Calculated properties

formula & space group & case & method & remark & result \\
\hline
C & Fd-3m, no. 227 & substitutional tin impurity neighboring a substitutional nitrogen impurity, charge +1, atom: N with 3 C at 1.51 Å and 1 Sn at 1.91 Å, part of the defect & PBEsol ΔSCF on r²SCAN geometries & such values missed their lab check; one k-point can split like atoms by about 0.3 eV & N 1s core-level binding energy shift relative to substitutional N on the C site in charge state +1 -1.34 eV \\
wurtzite GaN & - & substitutional lithium on the gallium site neighboring substitutional boron on the gallium site, charge -2, atom: N with 1 B at 1.55 Å, 2 Ga at 1.93 Å and 1 Li at 2.14 Å, 1.5 Å from the defect & PBEsol ΔSCF on r²SCAN geometries & such values missed their lab check & ΔBE(N 1s) vs. defect-free bulk -1.46 eV \\
bare (010) surface of NiSi (space group Pnma, b < a and b < c) & - & N atom (bonded to 2 C and Ta, and to Ni of the surface) of intact adsorbed Ta(NtBu)(NEt2)3, coverage 0.44 per nm² & RPBE ΔSCF on r²SCAN+rVV10 geometries & not checked against measurements; the thin slab distorts; the surface is metastable, as it has a lower form & core-level N 1s binding-energy shift (relative to N bonded to 2 C and Ta in gaseous Ta(NtBu)(NEt2)3, after adding the adsorbate-free surface's work function) 0.32 eV \\
w-AlN & - & vacant aluminum site neighboring substitutional hafnium on the aluminum site, charge -2, atom: N with 2 Al at 1.80 Å and 1 Hf at 1.93 Å, 1.9 Å from the defect & PBEsol ΔSCF on r²SCAN geometries & such values missed their lab check & ΔBE(N 1s) vs. defect-free bulk -1.99 eV \\
clean C54-TiSi2(001) slab & - & N atom (bonded to C and W, and to Ti of the surface) of intact adsorbed W(NtBu)2(NMe2)2, coverage 0.64 per nm² & r²SCAN ΔSCF on r²SCAN+rVV10 geometries & not checked against measurements; the thin slab distorts; the surface is metastable, as it has a lower form; partly dissociated, with a bond stretched by over 18%; a bond of the surface opens & core-level N 1s binding-energy shift (relative to N bonded to C and W in gaseous W(NtBu)2(NMe2)2, after adding the adsorbate-free surface's work function) -1.95 eV; initial-state part of the N 1s shift (relative to N bonded to C and W in gaseous W(NtBu)2(NMe2)2, after adding the adsorbate-free surface's work function) 0.31 eV; final-state (screening) part of the N 1s shift (relative to N bonded to C and W in gaseous W(NtBu)2(NMe2)2, after adding the adsorbate-free surface's work function) -2.26 eV \\
bare MgO(100) surface & - & N atom (bonded to 2 C and Sn, and to Mg of the surface; one of 3 alike) of intact adsorbed Sn(NMe2)4, coverage 0.71 per nm² & r²SCAN ΔSCF on r²SCAN+rVV10 geometries & not checked against measurements & N 1s core-electron binding energy shift (ΔCEBE) relative to N attached to 2 C and one Sn in gaseous Sn(N(CH3)2)4 -0.61 eV; initial-state component of the N 1s chemical shift with respect to N with one Sn and 2 C neighbours in tetrakis(dimethylamido)tin(IV) vapour 0.34 eV; relaxation contribution to the N 1s BE shift relative to N bonded to 2 C and Sn in the free Sn(NMe2)4 molecule -0.95 eV \\
hydroxylated (-111) surface of monoclinic HfO2 with 2.3 terminal and 2.3 bridging OH groups per nm² & - & N atom (bonded to H and 2 C, and to Hf of the surface; donating an H bond to O) of intact adsorbed HNEt2, coverage 0.76 per nm² & r²SCAN ΔSCF on r²SCAN+rVV10 geometries & not checked against measurements & core-level N 1s binding-energy shift (relative to N bonded to H and 2 C in gaseous HNEt2) -0.14 eV; initial-state part of the N 1s shift (relative to N bonded to H and 2 C in gaseous HNEt2) 1.49 eV; final-state (screening) part of the N 1s shift (relative to N bonded to H and 2 C in gaseous HNEt2) -1.63 eV \\
bare Mo(110) surface & - & N atom (in C8H21N2Si; bonded to H, C and Si, and to Mo of the surface; one of 2 alike) of reacted SiH2(NHtBu)2 (split into C8H21N2Si (on Mo) and H (on Mo)), coverage 0.65 per nm² & RPBE ΔSCF on r²SCAN+rVV10 geometries & not checked against measurements; other products may be lower & core-level N 1s binding-energy shift (relative to N bonded to H, C and Si in gaseous SiH2(NHtBu)2, after adding the adsorbate-free surface's work function) -0.43 eV \\
alpha-Al2O3 & - & substitutional nitrogen on the oxygen site neighboring substitutional magnesium on the aluminum site, charge +2, atom: N with 2 O at 1.49 to 1.50 Å, 2 Al at 2.09 to 2.20 Å and 1 Mg at 2.13 Å, part of the defect & PBEsol ΔSCF on r²SCAN geometries & such values missed their lab check & N 1s core-level binding energy shift relative to substitutional N on the O site in charge state -1 7.86 eV \\
h-BN & - & vacant nitrogen site neighboring substitutional beryllium on the boron site, at the measured lattice, charge -2, atom: N with 2 B at 1.40 to 1.41 Å and 1 Be at 1.60 Å, 1.6 Å from the defect & PBEsol ΔSCF on r²SCAN geometries & such values missed their lab check & ΔBE(N 1s) vs. defect-free bulk -3.16 eV \\
bare W(110) & - & N atom (in C4H12N2Ti; bonded to 2 C and Ti) of the adsorbed product of the step Ti(NMe2)3* → Ti(NMe2)2* + NMe2* (earlier: Ti(NMe2)4 dissociates at its bond to NMe2), coverage 0.88 per nm² & r²SCAN ΔSCF on r²SCAN+rVV10 geometries & not checked against measurements; the product may have lower forms; the hole is probably overscreened in this small cell & N 1s BE shift vs. N bonded to 2 C and Ti in Ti(NMe2)4(g) (adsorbate-free surface WF added) -0.18 eV; final-state (screening) part of the N 1s shift (relative to N bonded to 2 C and Ti in gaseous Ti(NMe2)4, after adding the adsorbate-free surface's work function) -1.77 eV \\
rhombohedral LaAlO3 & R-3c, no. 167 & vacant oxygen site neighboring substitutional nitrogen on the oxygen site, charge -1, atom: N with 2 Al at 1.89 to 1.91 Å and 4 La at 2.51 to 2.71 Å, part of the defect & PBEsol ΔSCF on r²SCAN geometries & such values missed their lab check & N 1s core-level binding energy shift relative to substitutional N on the O site in charge state -1 0.11 eV \\